First-principles data

| compound | space group | system | functional | remark | result |
|---|---|---|---|---|---|
| Bi3Sr4Li4Sb | #107 | +1.5% uniaxial deformation along [100], cell otherwise fixed | GW (G0W0@r2SCAN) | - | calculated band gap 1.51 eV |
| ordered Ge0.5Si2.5N4 | #216 | - | GLLB-SC | doubtful | hole mass (harmonic mean over directions) 0.980 m_e |
| ScAl2Ga2N5 | I-4m2 | +0.5% biaxial strain in the (001) plane | DFT (PBEsol) | - | volume 11.6 Å³ per atom |
| Mo9Ta2 | #12 | sheared by +1.5% between the [001] and [010] axes | r2SCAN meta-GGA | - | density of states within about 0.4 eV of the Fermi level 0.480 states/eV per atom; energy relative to the unstrained cell 1.193 meV/atom; shear stress 1.592 GPa |